Simulation summary

PtCu₂ (P3̄m1), (112̄0) face, 5.4 Å thick layer by LDA (VWN) → mean density of states in a window of roughly ±0.2 eV centred on E_F 0.428 states/eV per atom
Al₄GaP₅ (Cm) by PBE → unit-cell parameter a 6.744 Å, b 3.897 Å, lattice constant c 16.05 Å, mass per unit volume 2.644 g/cc, average nearest-neighbor distance 2.383 Å, Al–neighbour distance averaged over the 4 closest atoms 2.384 Å
TaWSe₄ (P6̄m2) by PBE+D3(BJ) → mean density of states in a window of roughly ±0.4 eV centred on E_F 0.366 states/eV per atom
AgInSn (P3m1), (112̄0) face, 6.7 Å thick layer by LDA (remark: doubtful) → mean density of states in a window of roughly ±0.2 eV centred on E_F 0.324 states/eV per atom
InGaZnO₄ (R3m), (112̄0) face, 4.9 Å thick layer by vdW-DF-cx → E_vac − E_VBM 5.74 eV
W₂Mo₂Se₇Te (P3m1), Bi dopant on a Mo site (next to 6 Se), 1 out of 6 by B3LYP (remark: doubtful) → cell spin magnetic moment 0.000 Bohr magnetons, highest spin magnetic moment among all atomic sites 0.000 Bohr magnetons
Bi₃Sb₅ (R3m), neutral Bi vacancy, Bi-rich limit, 32-atom supercell by PBE → defect formation energy 1.58 eV
ZrHf₅C₂N₄ (C2/m) by PBEsol → heat of formation -1.83 eV per atom
CdCrSe₂ (R3m), (112̄0) face, 8.3 Å thick layer by WC → mean density of states in a window of roughly ±0.2 eV centred on E_F 0.239 states/eV per atom, spin polarization around the Fermi energy 100 %, highest spin magnetic moment among all atomic sites 4.005 Bohr magnetons
HfZrCN (R3m), neutral H at an interstitial site, 28-atom simulation cell by LDA → mean density of states in a window of roughly ±0.4 eV centred on E_F 0.229 states/eV per atom
Sb₂SSeTe (R3m), free-standing 2D crystal, 1-layer-thick film by HSE03 (remark: doubtful) → electron affinity χ 4.53 eV
Ga₃AsBi₂ (Cm), neutral Ga vacancy (next to 2 As and 2 Bi), 30-atom supercell, elemental reference states by PET-OMAD-S (machine-learned potential) → defect formation energy 1.25 eV